Calculated properties

a-La0.55Si0.23Al0.22O0.824N0.527 by r2SCAN meta-GGA (remark: a learned potential made the glass) => static dielectric constant 19.099
amorphous 51.2ZnO-16.3Ga2O3-32.6SnO2 (mol%) by r2SCAN meta-GGA (remark: a learned potential made the glass) => static dielectric constant 13.937
amorphous 57SiO2-43MgO (mol%) by r2SCAN meta-GGA (remark: a learned potential made the glass) => static dielectric constant 6.450
amorphous 39ZrO2-35.2TiO2-14.5Al2O3-11.3Lu2O3 (mol%) by r2SCAN meta-GGA (remark: a learned potential made the glass) => static dielectric constant 19.107
amorphous 37.7B2O3-46.2SiO2-16.2Al2O3 (mol%) by r2SCAN meta-GGA (remark: a learned potential made the glass) => static dielectric constant 4.018
amorphous In57Al35Zn8 oxide by r2SCAN meta-GGA (remark: a learned potential made the glass) => static dielectric constant 14.155
a-Si0.93B0.07O1.13N0.557 by r2SCAN meta-GGA (remark: a learned potential made the glass) => static dielectric constant 5.077
amorphous Sn63In21Ga16 oxide by r2SCAN meta-GGA (remark: a learned potential made the glass) => static dielectric constant 14.721
amorphous 39.6Ta2O5-31.3SiO2-9.7Al2O3-19.4TiO2 (mol%) by r2SCAN meta-GGA (remark: a learned potential made the glass) => static dielectric constant 12.013
a-Hf0.86Al0.14O0.791N0.76 by r2SCAN meta-GGA (remark: a learned potential made the glass) => static dielectric constant 22.154
amorphous 49.3In2O3-34.3SnO2-16.4HfO2 (mol%) by r2SCAN meta-GGA (remark: a learned potential made the glass) => static dielectric constant 15.980
amorphous 58Al2O3-29La2O3-13Ta2O5 (mol%) by r2SCAN meta-GGA (remark: a learned potential made the glass) => static dielectric constant 15.380
amorphous Al60Ca40 oxynitride with 32% N by r2SCAN meta-GGA (remark: a learned potential made the glass) => static dielectric constant 11.063
amorphous 58.8GeO2-28.2ZrO2-13La2O3 (mol%) by r2SCAN meta-GGA (remark: a learned potential made the glass) => static dielectric constant 14.795
a-Ge30Sb15Se37Te18 by r2SCAN meta-GGA (remark: a learned potential made the glass) => static dielectric constant 21.911
amorphous 96.9SiO2-3.1B2O3 (mol%) by r2SCAN meta-GGA (remark: a learned potential made the glass) => static dielectric constant 3.731